- InSbSe4 (space group P2/c): rVV10 (remark: doubtful: the cells may differ in a second way, such as a distortion that only some of them made, so their differences needn't come from the stated change) energy relative to the ordered P2/m structure -11.99 meV atom⁻¹
- LaScPd2InGa (space group Cm): r2SCAN meta-GGA energy relative to the ordered P2/m structure 7.077 meV atom⁻¹